Calculated properties

According to DFT (r2SCAN), v_Si^0 (site 5 of 6) in VMoPt4Si6 (space group #6) (24-atom cell) has an average outward displacement of the defect's nearest neighbors of 0.010 Å and a maximum change in position of a host atom of 0.200 Å.

At the RPA@r2SCAN level, NbVNi6 (space group P-6m2) shows an alloy formation enthalpy from the P63/mmc parent compounds VNi3 and NbNi3 of 35.09 meV atom⁻¹.

According to DFT (r2SCAN), a (100) surface slab of Ta4W (about 7 Å thick ({210} on the underlying cubic axes), with V for the outermost Ta) has a calculated VBM–CBM gap of 0.00 eV.

According to DFT (r2SCAN), ordered Zr0.75Ti0.25NH (space group #107) has a V/N of 11.2 Å³/atom.